Q: What does r2SCAN give for KGe5As5P2 (space group No. 14)?
A: The electronic permittivity is 9.10.

Task: estimate the linear response in PBEsol result for thorium bismuth antimonide (ThBiSb) (space group No. 129).
Answer: electron-phonon coupling λ 0.27

Task: estimate the r2SCAN result for sodium gold selenide (NaAuSe) (space group No. 63).
Answer: electronic permittivity 5.57, lowest optical vibration at Γ 11 cm⁻¹ and highest vibration at Γ, with the longitudinal shift 239 cm⁻¹

Q: What does r²SCAN+rVV10 give for HfHCl (space group No. 166)?
A: The formation energy is -1.23 eV per atom.

Task: estimate the r²SCAN+rVV10 result for InSb2Se4Br (space group No. 12).
Answer: hole mass in the heaviest direction 1.99 mₑ, holes' distance to the next band at their edge 0.39 eV, electrons' least distance to the next band, among the states near their edge 0.16 eV, holes' least distance to the next band, among the states near their edge 0.08 eV and mean electron mass within the layers 0.26 mₑ

Task: estimate the r²SCAN+rVV10 result for AcTe3S (space group P21/m).
Answer: density 6.79 g/cm³, cohesive energy 4.07 eV/atom and states at Fermi level 0.212 per eV per atom

Task: estimate the r2SCAN result for yttrium tin telluride (Y2SnTe) (space group No. 166).
Answer: spin polarisation of the current, negative for the minority spin 0.0 %

Q: What does optB86b-vdW give for Ti3N3ICl2 (space group Pmmm)?
A: The net magnetic moment is 0.00 μB per atom.